Simulation summary

With HSE06, we obtain for N on O's site next to Si on In's site in bixbyite In2O3 (Ia-3) (charge +1, spin 1/2, on the In site with 6 O at a mean 2.19 Å, about C1 symmetry, nucleus: In with 1 N at 2.12 Å and 4 O at 2.17 to 2.22 Å, 2.12 Å from the atom with the most spin) (remark: this charge is never the stable one; the isotropic part lacks core polarization) an A(¹¹⁵In) principal value (smallest in magnitude) of -253 MHz, an A(¹¹⁵In) principal value (second largest in magnitude) of -259 MHz and a ¹¹⁵In hyperfine A-tensor eigenvalue with the largest absolute value of -267 MHz.